Q: What does hybrid DFT (HSE06) give for a defect pair of titanium on the silicon site and nitrogen on the carbon site in 4H-SiC [P6$_{3}$mc] (4H polytype, charge 0, spin 1/2, on the hexagonal site of C and the quasi-cubic site of Si, about Cs symmetry, nucleus: Si with 1 N at 1.83 Å and 3 C at 1.86 to 1.89 Å, 3.0 Å from the atom with the most spin) (remark: the isotropic part lacks core polarization)?
A: The principal ²⁹Si hyperfine value (smallest in size) is -22.6 MHz, the principal ²⁹Si hyperfine value (middle in size) is -23.1 MHz and the principal ²⁹Si hyperfine value (largest in size) is -24.4 MHz.